Calculations on a 6-atom Sn cluster on the β-Si<sub>3</sub>N<sub>4</sub>(10-10) surface terminated by 4.5 NH<sub>2</sub> and 4.5 NH per nm² (lowest-lying isomer found, unreacted with the support) with DFT-PBEsol (remark: the same calculation in r2SCAN+rVV10 missed its lab check; may include a change of the surface itself) yield an average adatom–adatom binding energy per atom of the cluster, isolated-adatom reference (positive = attractive) of 1.68 eV and an adatom detachment energy (one atom, final state an isolated adatom) of 2.06 eV.